Simulation summary

When an In atom (bonded to 5 O; 2.68 Å from the defect) at interstitial H (charge +1; as a hydroxyl; nearest metals Zn at 2.4 Å, Zn at 2.4 Å, In at 2.7 Å, In at 2.7 Å and In at 2.7 Å) in low-density amorphous InGaZnO$_{4}$ (5.24 g/cm³) is calculated with HSE06 on r2SCAN geometries (remark: such values missed their lab check, which had only other elements; a learned potential made the glass), the C_Q(¹¹⁵In) is 426 MHz.
We ran ωB97M-V//ωB97X-D3(BJ) on the dissociative (e,2e) ionization of gas-phase Sn(OH)$_{3}$ to OH⁺ and neutral Sn(OH)$_{2}$ (remark: not checked against measurements) and found that its 0 K thermochemical threshold energy is 14.74 eV.
When the etch step HF(g) → F (on 1 Al) + H (on 1 O) (HF splitting its H-F bond, starting over Al and O) on amorphous Al$_{2}$O$_{3}$ surface bearing 7.2 OH per square nanometre (1.11 nm² cell) is calculated with r2SCAN+rVV10 (remark: not checked against measurements; no saddle was found; one patch of a glass that a learned potential made; the barrier from the intact adsorbed state is unknown; the surface is metastable, as it has a lower form), the activation barrier relative to the initial state is 0.00 eV.
When the short-circuited Al/PbTiO$_{3}$/Al heterostructure (tetragonal P4mm film, all layers (001)-oriented) (17 cation planes thick, ending in PbO, fcc Al strained to fit the film, abrupt single-domain model) is calculated with TASK on r2SCAN+rVV10 geometries (remark: not checked against measurements; sensitive to the k-mesh; a band edge is near the Fermi level in r2SCAN+rVV10, so carriers may spill into the film), the internal electric field along the film normal (positive along the polarization) is -1.5 MV/cm.
When Sb-doped polar orthorhombic Hf$_{0.5}$Zr$_{0.5}$O$_{2}$ (Pca2₁) with Sb on 12.5% of cation sites and charge-compensating vacancies on 3.12% of O sites (stress-free, one quasi-random Hf14Zr14Sb4O62 cell, uniform polarization reversal with oxygen crossing the cation planes, through Pbcm) is calculated with DFT (PBEsol) (remark: the same calculation in r2SCAN+rVV10 missed its lab check; real films switch at far lower fields), the intrinsic coercive field from the maximum slope of the switching path, forward is 17.3 MV/cm and the E$_{c}$,int from the path's maximum slope, backward direction is 13.6 MV/cm.
When gaseous PH2(iPr)⁺ (doublet, cation of: isopropylphosphine) is calculated with ωB97X-D3(BJ), the central atom–ligand distance d(P–H) is 1.407 Å, the central atom–ligand distance d(P–C) is 1.804 Å, the smallest ∠(C–P–H) is 113 °, the largest angle subtended at P by C and H is 114 ° and the H-P-H bond angle is 108 °.
When gaseous Ru(C10H18N2P)2(nbd) (C10H18N2P has SMILES CC(C)(C)c1n[n-]c(C(C)(C)C)p1) (from the crystal with space group P-1, 2 formula units per primitive cell, an ordered model of a disordered crystal) is calculated with r2SCAN on an unrelaxed geometry taken from a crystal, the energy of the S = 1 state relative to the S = 0 state is 153 kJ/mol.
When the reaction OH(surface) + 1/2 Br2(g) → Br(surface) + 1/2 O2(g) + 1/2 H2(g) on hydroxylated anatase TiO$_{2}$(001) [4.7 terminal OH nm⁻², 0.8 OH nm⁻² → Br] (1.28 nm² cell) is calculated with HSE06//r2SCAN+rVV10 (remark: not checked against measurements; a rebuilt layer, which a real surface needn't reach), the average reaction energy from zero to this coverage is 2.00 eV.
We ran transition-state theory on r2SCAN+rVV10 on the reaction O-[C3H9Si]* + SiH(NMe2)3 → O-SiH(NMe2)2* + [C3H9Si]NMe2 (SiH(NMe2)3 = tris(dimethylamino)silane) at a full inhibitor layer of (dimethylamino)trimethylsilane (bound by SiMe3(NMe2) + H* → SiC3H9* + C2H7N; 2.8 per nm²), less one molecule per cell, on a-SiO$_{2}$ slab with 4.1 surface OH per nm² (1.45 nm² cell, gas at 10 Pa) (remark: not checked against measurements; one patch of a glass that a learned potential made; the slab has a lower form; with estimated vibrations) and found that its log10 of the frequency factor for reaction of the adsorbed molecule in s⁻¹ at 250 °C is 11.3 and its log10 of the forward rate constant from the adsorbed state (s⁻¹) at 250 °C is -11.5.
When a C atom (in C2H5; bonded to 2 H and C, and to O of the surface) of reacted AlEt3 (split into C4H10Al (on Ir and O) and C2H5 (on O)) on Ir(111)-(2×2) with 0.25 ML of O in fcc sites (coverage 0.98 per nm²) is calculated with r2SCAN on r2SCAN+rVV10 geometries (remark: other products may be lower), the initial-state Bader charge of C (no core hole) is 0.53 e, the Bader charge on C in the core-hole state, including the charge of the hole is -0.58 e and the core-hole-induced increase in the adsorbate's Bader electron count (overestimates CT) is 0.87.
We ran ωB97M-V//ωB97X-D3(BJ) on the gas-phase dissociative ionization e⁻ + SnH3Ph → SnH3 + Ph⁺ + 2 e⁻ (remark: not checked against measurements) and found that its 0 K thermochemical threshold energy is 11.38 eV.
We ran RPBE on rescaled PBEsol geometries on the (221) facet of Al (Fm-3m, #225) (unreconstructed, vicinal to (111)) (remark: not checked against measurements) and found that its work function Φ is 3.99 eV. In the lab, Al (Fm-3m) shows a work function of 4.1 eV (gate electrode metal).